Simulation summary

With SevenNet-l3i5 (machine-learned potential), we obtain for a substitutional gallium impurity at the tin site (Ga_{Sn}) (site 1 of 2) in Sn2Si3C2Ge3 (P1, no. 1) (1 in 6) (remark: doubtful: it relaxed to a cell whose proportions differ from the given one's by over 8%) a substitution energy of -0.7 eV. Calculations on a substitutional arsenic impurity at the phosphorus site (As_{P}) in HfPN3 (Amm2, no. 38) (1 in 6) with PBEsol yield a substitution energy of 2.5 eV.